silicon(IV) selenide (SiSe$_{2}$) in Ibam | DD-PBE0 | calculated smallest valence-to-conduction band gap at the same k-point: 3.812 eV
RbLi2SeCl in I4mm, on the lattice of CsLi2SeCl | DFT (r2SCAN) | calculated smallest valence-to-conduction band gap at the same k-point: 3.412 eV
calcium palladium platinum hydride (Ca$_{2}$PdPtH$_{8}$) in C2/m | BLYP | calculated smallest valence-to-conduction band gap at the same k-point: 1.836 eV
Bi2SiO5 in Cmc21, -1.5% biaxial strain in the (100) plane | HISS | calculated smallest valence-to-conduction band gap at the same k-point: 4.817 eV
ordered Sn$_{0.125}$Si$_{0.875}$ in I$\bar{4}$2m | PBE0 | calculated smallest valence-to-conduction band gap at the same k-point: 1.801 eV
Tl$_{3}$ClBr$_{2}$ in P$\bar{3}$m1 | DFT-PBEsol | calculated smallest valence-to-conduction band gap at the same k-point: 1.896 eV
barium lanthanum silver sulfide (BaLaAgS$_{3}$) in Cmcm, under uniaxial strain of -3% in the [001] direction | hybrid DFT (HSE06) | calculated smallest valence-to-conduction band gap at the same k-point: 2.926 eV | elastic strain energy: 5.714 meV per atom | uniaxial stress (tension positive): -2.353 GPa
copper titanium chloride (Cu$_{2}$TiCl$_{6}$) in R3 | DFT (LDA) | calculated smallest valence-to-conduction band gap at the same k-point: 0.961 eV
ilmenite-type ZnTiO3 in R-3, +1.5% uniaxial strain along [0001] | hybrid DFT (HSE06) | calculated smallest valence-to-conduction band gap at the same k-point: 4.781 eV [measured: unstrained ZnTiO3 (R-3): band gap 3.1 eV]
zinc cadmium telluride (ZnCd$_{5}$Te$_{6}$) in R3 | hybrid DFT (HSE06) | calculated smallest valence-to-conduction band gap at the same k-point: 1.623 eV
SnHf2SiO8 in P2/m, on the lattice of SnGe2SiO8 | hybrid DFT (HSE06) | calculated smallest valence-to-conduction band gap at the same k-point: 4.957 eV
HgZn$_{3}$STe$_{3}$ in R3m | hybrid DFT (HSE06) | calculated smallest valence-to-conduction band gap at the same k-point: 0.549 eV